Task: estimate the rSCAN result for Pb2SnSe3 in I4/mmm (at 1 GPa).
Answer: atomic volume 28.1 Å³ per atom